First-principles data

- Cd₄Y [P2₁/m], lattice parameters set to YGa₄ values: LDA (remark: doubtful: a control may not isolate what it is meant to, or may not be quite as described) average DOS within approximately ±0.2 eV of the Fermi level 0.608 states/eV per atom
- NbS [P6₃/mmc], wurtzite starting geometry: PBEsol mean magnitude of the group velocity on the Fermi surface 3.693 10⁵ m/s, total energy with respect to the NiAs structure type 536.8 meV/atom